DFT results

formula & case & theory & remark & ΔBE(Mg 2p3/2) vs. the substrate peak [eV] \\
\hline
bare MgO (100) substrate & surface Mg atom (bonded to H and 5 O; level with the adsorbate-free surface's top heavy atom) beside intact adsorbed SiH2(NEt2)2, surface concentration Γ = 0.57 nm⁻² & HSE06 ΔSCF on r2SCAN+rVV10 geometries & its lab check passed, but had no case like this & 0.59 \\